{"compound": "ZrTaSeTe3", "space_group": "P3m1", "system": "neutral Te-on-Ta antisite, 24-atom cell", "method": "rMS-RPBEl", "density of states within about 0.4 eV of the Fermi level [states/eV per atom]": 0.436}
{"compound": "Ti4GaC2As", "space_group": "P-6m2", "system": "niobium at the titanium position (Nb_Ti) (site 2 of 2), sublattice concentration 1/16", "method": "SG4", "density of states within about 0.4 eV of the Fermi level [states/eV per atom]": 0.467}